| Formula | Space group | Method | Result |
|---|---|---|---|
| CeErTe3 | Cmcm | r2SCAN+rVV10 | electron density of states mass 0.62 m_e; effective density of conduction states at 300 K 1.2e+19 per cm³; distance to the next conduction band of its spin 0.37 eV; hole mass 0.49 m_e; hole density of states mass 0.52 m_e; effective density of valence states at 300 K 9.4e+18 per cm³ |
| GdDyCu2O4 | P-3m1 | r2SCAN meta-GGA | electron density of states mass 1.9 m_e; effective density of conduction states at 300 K 6.8e+19 per cm³; distance to the next conduction band of its spin 0.00 eV; hole mass 4.3 m_e; hole density of states mass 14 m_e; effective density of valence states at 300 K 1.3e+21 per cm³ |
| RbSr2RuO5 | Immm | r2SCAN meta-GGA | electron density of states mass 11 m_e; effective density of conduction states at 300 K 8.8e+20 per cm³; distance to the next conduction band of its spin 0.00 eV; hole mass 8.1 m_e; hole density of states mass 11 m_e; effective density of valence states at 300 K 9.2e+20 per cm³ |
| K2ReBr6 | C2/m | r2SCAN+rVV10 | electron density of states mass 2.6 m_e; effective density of conduction states at 300 K 1.1e+20 per cm³; distance to the next conduction band of its spin 0.15 eV; hole mass 2.0 m_e; hole density of states mass 3.1 m_e; effective density of valence states at 300 K 1.4e+20 per cm³ |
| RbNiInBr6 | P312 | r2SCAN+U+rVV10 | electron density of states mass 12 m_e; effective density of conduction states at 300 K 1e+21 per cm³; distance to the next conduction band of its spin 0.00 eV; distance to the conduction bottom of the other spin 0.31 eV; hole mass 3.7 m_e; hole density of states mass 7.8 m_e |
| C13H18N2O6 | P-1 | r2SCAN+rVV10 | electron density of states mass 7.3 m_e; effective density of conduction states at 300 K 5e+20 per cm³; distance to the next conduction band 0.05 eV; hole mass 3.5 m_e; hole density of states mass 6.1 m_e; effective density of valence states at 300 K 3.8e+20 per cm³ |
| SrAg2F6 | Cmcm | r2SCAN meta-GGA | electron density of states mass 24 m_e; effective density of conduction states at 300 K 3e+21 per cm³; distance to the next conduction band of its spin 0.00 eV; hole mass 15 m_e; hole density of states mass 9.9 m_e; effective density of valence states at 300 K 7.9e+20 per cm³ |
| ScInIrO6 | P-31c | r2SCAN meta-GGA | electron density of states mass 4.1 m_e; effective density of conduction states at 300 K 2.1e+20 per cm³; distance to the next conduction band of its spin 0.00 eV; hole mass 3.4 m_e; hole density of states mass 4.1 m_e; effective density of valence states at 300 K 2.1e+20 per cm³ |
| CsThReN4 | P21/m | r2SCAN meta-GGA | electron density of states mass 1.5 m_e; effective density of conduction states at 300 K 4.5e+19 per cm³; distance to the next conduction band 0.30 eV; hole mass 4.9 m_e; hole density of states mass 7.3 m_e; effective density of valence states at 300 K 4.9e+20 per cm³ |
| Cs2SrV3F12 | C2/m | r2SCAN+U | electron density of states mass 7.5 m_e; effective density of conduction states at 300 K 5.2e+20 per cm³; distance to the next conduction band of its spin 0.00 eV; distance to the conduction bottom of the other spin 1.80 eV; hole mass 8.6 m_e; hole density of states mass 7.1 m_e |
| Ge3As2Se6 | R-3m | r2SCAN+rVV10 | electron density of states mass 1.2 m_e; effective density of conduction states at 300 K 3.1e+19 per cm³; distance to the next conduction band 0.11 eV; hole mass 0.30 m_e; hole density of states mass 1.3 m_e; effective density of valence states at 300 K 3.7e+19 per cm³ |
| Zn2TeSe | Cm | r2SCAN+rVV10 | electron density of states mass 0.12 m_e; effective density of conduction states at 300 K 1.1e+18 per cm³; distance to the next conduction band 0.65 eV; hole mass 0.40 m_e; hole density of states mass 0.78 m_e; effective density of valence states at 300 K 1.7e+19 per cm³ |
| Li2Ba6Pb3(P4O13)2(P2O7)2 | P-1 | r2SCAN meta-GGA | electron density of states mass 1.9 m_e; effective density of conduction states at 300 K 6.3e+19 per cm³; distance to the next conduction band 0.56 eV; hole mass 8.3 m_e; hole density of states mass 7.2 m_e; effective density of valence states at 300 K 4.8e+20 per cm³ |
| Na3Nd2HoSe6 | C2/m | r2SCAN+rVV10 | electron density of states mass 1.3 m_e; effective density of conduction states at 300 K 3.6e+19 per cm³; distance to the next conduction band 0.36 eV; hole mass 1.0 m_e; hole density of states mass 2.1 m_e; effective density of valence states at 300 K 7.6e+19 per cm³ |
| PrPmV2O8 | I-4m2 | r2SCAN meta-GGA | electron density of states mass 1.1 m_e; effective density of conduction states at 300 K 3e+19 per cm³; distance to the next conduction band 0.71 eV; hole mass 4.2 m_e; hole density of states mass 7.8 m_e; effective density of valence states at 300 K 5.5e+20 per cm³ |
| CaMgCo2F8 | Cmmm | r2SCAN+U | electron density of states mass 32 m_e; effective density of conduction states at 300 K 4.5e+21 per cm³; distance to the next conduction band of its spin 0.08 eV; hole density of states mass 23 m_e; effective density of valence states at 300 K 2.8e+21 per cm³; distance to the next valence band of its spin 0.00 eV |
| ZrBr4 | C2/c | r2SCAN+rVV10 | electron density of states mass 4.0 m_e; effective density of conduction states at 300 K 2e+20 per cm³; distance to the next conduction band 0.00 eV; hole mass 1.7 m_e; hole density of states mass 2.0 m_e; effective density of valence states at 300 K 7.2e+19 per cm³ |
| Cs2RbRh3F12 | R-3m | r2SCAN meta-GGA | electron density of states mass 12 m_e; effective density of conduction states at 300 K 9.9e+20 per cm³; distance to the next conduction band 0.00 eV; hole mass 10 m_e; hole density of states mass 14 m_e; effective density of valence states at 300 K 1.3e+21 per cm³ |
| thortveitite-type Sc2Ge2O7 | - | r2SCAN meta-GGA | electron density of states mass 2.8 m_e; effective density of conduction states at 300 K 1.2e+20 per cm³; distance to the next conduction band 0.26 eV; hole mass 6.6 m_e; hole density of states mass 12 m_e; effective density of valence states at 300 K 1e+21 per cm³ |
| NaPm(SO4)2 | P21/m | r2SCAN meta-GGA | electron density of states mass 6.9 m_e; effective density of conduction states at 300 K 4.6e+20 per cm³; distance to the next conduction band 0.00 eV; hole mass 6.1 m_e; hole density of states mass 9.6 m_e; effective density of valence states at 300 K 7.4e+20 per cm³ |
| C20H20I2N8 | P-1 | r2SCAN+rVV10 | electron density of states mass 13 m_e; effective density of conduction states at 300 K 1.1e+21 per cm³; distance to the next conduction band 0.00 eV; hole mass 11 m_e; hole density of states mass 8.0 m_e; effective density of valence states at 300 K 5.7e+20 per cm³ |
| C19H14Cl2O2 | P-1 | r2SCAN+rVV10 | electron density of states mass 9.3 m_e; effective density of conduction states at 300 K 7.2e+20 per cm³; distance to the next conduction band 0.01 eV; hole mass 14 m_e; hole density of states mass 8.7 m_e; effective density of valence states at 300 K 6.5e+20 per cm³ |
| Pb(HF)2(AsF6)2 | P-1 | r2SCAN+rVV10 | electron density of states mass 2.6 m_e; effective density of conduction states at 300 K 1e+20 per cm³; distance to the next conduction band 0.37 eV; hole mass 10 m_e; hole density of states mass 16 m_e; effective density of valence states at 300 K 1.6e+21 per cm³ |
| Gd2Ag2TeSe3 | Cm | r2SCAN+rVV10 | electron density of states mass 0.44 m_e; effective density of conduction states at 300 K 7.2e+18 per cm³; distance to the next conduction band of its spin 0.32 eV; hole mass 0.51 m_e; hole density of states mass 0.49 m_e; effective density of valence states at 300 K 8.6e+18 per cm³ |
| C6H6N2O | P21/c | r2SCAN+rVV10 | electron density of states mass 9.1 m_e; effective density of conduction states at 300 K 6.9e+20 per cm³; distance to the next conduction band 0.00 eV; hole mass 8.3 m_e; hole density of states mass 8.8 m_e; effective density of valence states at 300 K 6.5e+20 per cm³ |
| Rb2HfF6 | P42/mnm | r2SCAN meta-GGA | electron density of states mass 0.61 m_e; effective density of conduction states at 300 K 1.2e+19 per cm³; distance to the next conduction band 0.86 eV; hole mass 39 m_e; hole density of states mass 22 m_e; effective density of valence states at 300 K 2.5e+21 per cm³ |
| C4H16Cl4CuN6 | C2/c | r2SCAN+rVV10 | electron density of states mass 14 m_e; effective density of conduction states at 300 K 1.4e+21 per cm³; distance to the next conduction band of its spin 3.79 eV; hole mass 7.8 m_e; hole density of states mass 7.1 m_e; effective density of valence states at 300 K 4.7e+20 per cm³ |
| Bi3ScSe6 | P21/m | r2SCAN+rVV10 | electron density of states mass 0.85 m_e; effective density of conduction states at 300 K 2e+19 per cm³; distance to the next conduction band 0.31 eV; hole mass 0.95 m_e; hole density of states mass 1.0 m_e; effective density of valence states at 300 K 2.6e+19 per cm³ |
| Ag3VCl2F6 | C2/m | r2SCAN meta-GGA | electron density of states mass 18 m_e; effective density of conduction states at 300 K 1.9e+21 per cm³; distance to the next conduction band 0.00 eV; hole mass 1.2 m_e; hole density of states mass 1.2 m_e; effective density of valence states at 300 K 3.3e+19 per cm³ |
| Rb2Mn(SO4)F3 | P21/c | r2SCAN+U | electron density of states mass 16 m_e; effective density of conduction states at 300 K 1.7e+21 per cm³; distance to the next conduction band of its spin 0.00 eV; hole mass 8.4 m_e; hole density of states mass 7.3 m_e; effective density of valence states at 300 K 5e+20 per cm³ |
| Rb3Pb2CoF9 | P-3m1 | r2SCAN+U | electron density of states mass 5.8 m_e; effective density of conduction states at 300 K 3.5e+20 per cm³; distance to the next conduction band of its spin 0.22 eV; hole mass 25 m_e; hole density of states mass 17 m_e; effective density of valence states at 300 K 1.8e+21 per cm³ |
| K2MnZr2S6 | C2/m | r2SCAN+rVV10 | electron density of states mass 2.2 m_e; effective density of conduction states at 300 K 8e+19 per cm³; distance to the next conduction band of its spin 0.00 eV; hole mass 5.7 m_e; hole density of states mass 7.5 m_e; effective density of valence states at 300 K 5.1e+20 per cm³ |